| Crystal | Space group | System | Theory | Remark | Result |
|---|---|---|---|---|---|
| MoCo2Al | P4/mmm | neutral Mo vacancy, 32-atom cell | r²SCAN+rVV10 | - | DOS within ~0.4 eV of EF 0.623 states/eV per atom |
| tetragonal ordered BaMg0.5Cd0.5 | P4/mmm | - | HSE | - | DOS within ~0.4 eV of EF 0.809 states/eV per atom; polycrystalline shear modulus in the Voigt-Reuss-Hill approximation 13.31 GPa; isotropic Young's modulus in the Voigt–Reuss–Hill (VRH) scheme 31.72 GPa; highest Γ-point phonon frequency of the simulation cell 154.8 cm^-1; energy of mixing ΔE_mix (reference states: BaMg and BaCd, both in space group Pmma) 5.686 meV per atom; Hill-averaged Poisson ratio 0.192 |
| orthorhombic intermetallic Pt3Au | Pmmm | neutral Pt vacancy (next to 2 Au and 10 Pt), 32-atom supercell | HSEsol | - | DOS within ~0.4 eV of EF 0.827 states/eV per atom |
| monoclinic SrAuSbSe3 | P2_1/m | La on the Sr site, site fraction 1/4 | r²SCAN | - | DOS within ~0.4 eV of EF 0.150 states/eV per atom |
| Sc2CoGa | Fm-3m | neutral Co vacancy, 32-atom cell | r²SCAN | not the ground state | DOS within ~0.4 eV of EF 0.486 states/eV per atom; electron spin polarization in an energy window around EF 5.70 %; total magnetic moment per cell 7.521 Bohr magnetons; largest atomic spin magnetic moment 1.722 Bohr magnetons |
| Y2Au2Si3 | P21/m | neutral Si vacancy (6-fold site), 28-atom cell | r²SCAN+SOC | - | DOS within ~0.4 eV of EF 0.287 states/eV per atom |
| tetragonal cesium platinum oxide Cs3PtO4 | I4/mmm | Se on the O site, site fraction 1/16 | BEEF-vdW | - | DOS within ~0.4 eV of EF 0.983 states/eV per atom |
| Co2Al2Si | P-3m1 | Pb substituting for Al, 1 in 12 | r²SCAN | - | DOS within ~0.4 eV of EF 0.556 states/eV per atom |
| tetragonal gold copper germanide Au3Cu2Ge | P4/mmm | Pb on the Ge site, site fraction 1/4 | r²SCAN-L | - | DOS within ~0.4 eV of EF 0.315 states/eV per atom |
| NbVW2 | F-43m | Fe substituting for W (next to 4 V and 4 W), 6.25% Fe | SCAN+rVV10 | - | DOS within ~0.4 eV of EF 0.740 states/eV per atom |
| BaPd2GeAs | I4/mmm | neutral Pd vacancy (5-fold site), 30-atom cell | r²SCAN-L | - | DOS within ~0.4 eV of EF 0.439 states/eV per atom |
| monoclinic silver copper gold iodide Ag2Cu3AuI8 | C2 | - | r²SCAN | - | DOS within ~0.4 eV of EF 0.745 states/eV per atom; energy of mixing ΔE_mix (reference states: AgCu2I4 and AgAu2I4, both in space group I-4) 1.299 meV per atom |